## α-cristobalite SiO2(101) with 4.9 single silanols per nm², band of the O-H stretch of weakly hydrogen-bonded OH bonded to Si (the lower in wavenumber of 2 such; 4 modes per cell) at the reacting site before the step O-H* + HfCp2Cl2 → O-Hf(C5H5)2Cl* + HCl, 1.6 nm² cell
DFT-PBEsol results
remark: such values missed their lab check in r2SCAN+rVV10
intensity-weighted average harmonic wavenumber: 3490 cm^-1